{"formula": "LaNi2Zn5", "sg": "Immm", "case": "(010) surface, 3.6 Å film", "xc": "HSE06", "density of states N(E) averaged over approximately EF ± 0.2 eV [states/eV per atom]": 0.246}
{"formula": "CoPdNi4", "sg": "P3m1", "case": "(11-20) surface, 7.6 Å film", "xc": "r2SCAN", "work function [eV]": 4.4}
{"formula": "Y-Cu-Bi compound Y6CuBi2", "sg": "P31m, #157", "case": "neutral native bismuth interstitial, 27-atom cell", "xc": "r2SCAN", "DOS spin polarization near EF [%]": -9.41}
{"formula": "Ta-Rh-Sn compound Ta4RhSn", "sg": "I422, #97", "xc": "HSE06", "computed electronic band gap [eV]": 0.0}